First-principles data

Calculations on C18H8F2S2 [P21/c] with HSE06 yield a calculated Eg of 3.16 eV. Calculations on CsYbGeS₃ [Cmcm] with HSE06 yield a calculated Eg of 0.00 eV. With HSE06, we obtain for KCe₂Ag₃S₆ [C2/m] a calculated Eg of 1.31 eV. With r2SCAN+rVV10, we obtain for Tl3La2HoS6 [C2/m] (remark: 4f levels left out) a calculated Eg of 1.95 eV. With HSE06, we obtain for C₂S₂Cl₄ [P2₁/c] a calculated Eg of 4.25 eV. With HSE06, we obtain for MnO₂ (manganese(IV) oxide) [R3̄m] a calculated Eg of 3.41 eV. Measurements on MnO2 (β, P42/mnm) find a band gap of 0.26 eV. With r2SCAN+U, we obtain for Y₂MgVO₆ [C2/m] a calculated Eg of 1.36 eV. With r2SCAN, we obtain for Sn₃SbAs₄ [Cmmm] a calculated Eg of 0.00 eV. Calculations on Mg₅Zn₂In₄ [Pbam] with r2SCAN yield a calculated Eg of 0.00 eV. Calculations on Li4AsF [Cmc21] with HSE06 yield a calculated Eg of 2.59 eV. With HSE06, we obtain for C₈H₆BrNS₂ [P2₁] a calculated Eg of 3.76 eV. With HSE06, we obtain for Na₂GeSiS₄ [Pmn2₁] a calculated Eg of 3.01 eV. With HSE06, we obtain for Nd(HF)(BF4)2F [P21/m] (remark: 4f levels left out) a calculated Eg of 10.07 eV. Calculations on C₁₄H₂₄Cu₂O₂₂ [P1̄] with HSE06 yield a calculated Eg of 4.42 eV. Calculations on Tl₂BiSbTe₄ [P2/m] with HSE06 yield a calculated Eg of 0.46 eV. Calculations on K₃Ce₃CdS₈ [C2/m] with HSE06 yield a calculated Eg of 1.39 eV. With HSE06, we obtain for Rb2Ho2HfS6 [C2/m] (remark: 4f levels left out) a calculated Eg of 2.94 eV. Calculations on La6RuSe5 [C2/m] with HSE06 yield a calculated Eg of 0.00 eV. With HSE06, we obtain for InRuF₆ [C2/m] a calculated Eg of 2.84 eV. With HSE06, we obtain for Ag₆PdF₁₂ [R3̄] a calculated Eg of 0.00 eV. With HSE06, we obtain for In₂Cr₂TiS₆ [C2/m] a calculated Eg of 0.80 eV. With HSE06, we obtain for KNa3Ag2As2 [Pm] a calculated Eg of 1.20 eV. With r2SCAN+rVV10, we obtain for Na2ZrSnSe4 [P2/m] a calculated Eg of 0.00 eV. Calculations on Cs₂Sc₂Sb₂S [I4/mmm] with HSE06 yield a calculated Eg of 0.00 eV. Calculations on C₁₁H₁₅N₃O₆S [P2₁] with r2SCAN+rVV10 yield a calculated Eg of 3.95 eV. With HSE06, we obtain for Mg₂CdZnSe₄ [I4̄2m] a calculated Eg of 2.72 eV. With r2SCAN, we obtain for SrRh2Ga3 [P6/mmm] a calculated Eg of 0.00 eV. With HSE06, we obtain for CuCoOS [P2₁/m] a calculated Eg of 0.16 eV. With HSE06, we obtain for Bi₂MnSbO₈ [Cmmm] a calculated Eg of 0.00 eV. With HSE06, we obtain for BeMnSe₂ [I4̄2d] a calculated Eg of 3.51 eV. Calculations on K2AcReN4 [I-4] with HSE06 yield a calculated Eg of 2.76 eV. Calculations on Ba₅Ga₅Bi [P6̄m2] with r2SCAN yield a calculated Eg of 0.00 eV.